crystal & space group & method & remark & formation enthalpy [eV/atom] \\
\hline
ZrAgCu$_{4}$ & F$\bar{4}$3m & DFT-LDA & doubtful: it includes the strain energy of another functional's geometry & -0.2 \\